gas-phase reaction SiCl3(NMe2) → SiCl2(NMe2) + Cl
functional: a collision-limit estimate on ωB97M(2)//PBE0-D3(BJ)
remark: not checked against measurements
log10 of an upper bound on the high-pressure rate constant in s⁻¹ at 200 °C: -34.0
log10 of an upper bound on the high-pressure rate constant in s⁻¹ at 300 °C: -25.0
log10 of an upper bound on the high-pressure rate constant in s⁻¹ at 400 °C: -18.8